4H-SiC (#186), S_C–Ga_Si complex, 4H polytype, charge 0, spin 1/2, on the hexagonal site of C and the hexagonal site of Si, about C1 symmetry, nucleus: Si with 3 C at 1.84 Å and 1 S at 2.17 Å, 3.62 Å from the atom with the most spin; r²SCAN on HSE06 geometries (remark: may not be the lowest state of this charge; the cell is far too small for this state; sensitive to the k-mesh; the isotropic part lacks core polarization); isotropic hyperfine constant a(²⁹Si) -17.2 MHz; anisotropic ²⁹Si hyperfine constant b (A∥ = a + 2b) -8.12 MHz
diamond cubic Si (Fd-3m), interstitial Ti, charge 0, spin 1, about C3v symmetry, nucleus: Si with 4 Si at 2.33 to 2.36 Å, 4.8 Å from the atom with the most spin, mean of 3 alike; HSE06 hybrid DFT (remark: the ground state is unsure; the isotropic part lacks core polarization); isotropic hyperfine constant a(²⁹Si) -15.3 MHz; anisotropic ²⁹Si hyperfine constant b (A∥ = a + 2b) -0.47 MHz